First-principles data

crystal; space group; functional; result
MnRuGe4 (manganese ruthenium germanide); I4/mcm; r²SCAN; ρλ along the worst axis 105 ×10⁻¹⁶ Ω m²
Hf7N8; P-1; r²SCAN; "ωp 4.90 eV; rms band velocity at the Fermi level 7.37 ×10⁵ m/s; bulk resistivity × electron mean free path 15.8 ×10⁻¹⁶ Ω m²; smallest principal plasma frequency 4.12 eV; max. plasma freq. 5.60 eV; product of resistivity and electron mean free path along the most favourable axis 12.4 ×10⁻¹⁶ Ω m²"
La6C2NCl3; C2/m; r²SCAN; "dNN(La–N) 2.59 angstrom; dNN(La–C) 2.62 angstrom; dNN(La–Cl) 3.14 angstrom"
LaTiF6; Immm; r2SCAN+U; calculated energy band gap 1.85 eV
Pd2AlBi intermetallic; P4/mmm; r²SCAN; "ωp 6.22 eV; rms band velocity at the Fermi level 8.38 ×10⁵ m/s; bulk resistivity × electron mean free path 11.7 ×10⁻¹⁶ Ω m²; smallest principal plasma frequency 4.95 eV; max. plasma freq. 6.77 eV; product of resistivity and electron mean free path along the most favourable axis 10.7 ×10⁻¹⁶ Ω m²"
Co2NbO24P6Ti3; R3; r2SCAN+U shifted to the HSE06 gap; "refractive index n (λ → ∞) 2.01; ε_inf 4.03; RI at 589 nm 1.64; long-wavelength refractive-index anisotropy 0.495; birefringence value (Δn) at λ = 589 nm 0.688; energy at which direct absorption first reaches 1 per micrometre 1.50 eV"
MgCo3MnO8 (magnesium cobalt manganese oxide); C2; r2SCAN+U; "band gap pressure coefficient 10.7 meV/GPa; calculated V(dE_g/dV) -1.07 eV; calculated derivative of the smallest direct gap with respect to ln V -1.07 eV; d ln μ/d ln V of the magnetic moment μ 0.57; inverse volume compressibility 100 GPa"
Ba3CrO6 (barium chromium oxide); Cmc21; r²SCAN; bulk elastic modulus 37 GPa
LaCoNi2Ga4 intermetallic; R-3m; r²SCAN; "PDOS(EF) of lanthanum 5d orbitals per eV per atom of La 0.73; PDOS(EF) of lanthanum 4f orbitals per eV per atom of La 0.12; PDOS(EF) of cobalt 3d orbitals per eV per atom of Co 0.70; PDOS(EF) of nickel 3d orbitals per eV per atom of Ni 0.46; PDOS(EF) of gallium 4s orbitals per eV per atom of Ga 0.033; PDOS(EF) of gallium 4p orbitals per eV per atom of Ga 0.25"
VPd14Zn intermetallic; P4/mmm; r²SCAN; "magnitude of e²qQ/h at the Zn site 0.519 MHz; position of the highest-frequency peak in the zinc NQR spectrum 0.156 MHz"
Sn2Bi intermetallic; Fmmm; r2SCAN+rVV10; DOS at the Fermi level 0.48 per eV per atom
F2Mn3O4; P-1; r2SCAN+U; "Js 1.38 T; P(EF) 100 %"
InSb3F18; P-3c1; r2SCAN+rVV10; bulk elastic modulus 24 GPa
VCu3Au12 intermetallic; P4/mmm; r²SCAN; "electron occupation of the 3d subshell per vanadium atom 3.8; V 3d-band center vs. EF (occupied states) -1.38 eV; electron occupation of the 3d subshell per copper atom 9.8; Cu 3d-band center vs. EF (occupied states) -2.28 eV; electron occupation of the 5d subshell per gold atom 9.7; Au 5d-band center vs. EF (occupied states) -4.64 eV"
TlCdInBr4; P21/m; r2SCAN+rVV10; "calculated direct band gap 2.83 eV; calculated SOC-corrected band gap 2.69 eV"
C19H12BrN; P-1; r2SCAN+rVV10; "E_hull 218 meV atom⁻¹; atomization energy per atom 5.45 eV atom⁻¹; theoretical density 1.70 g/cm³"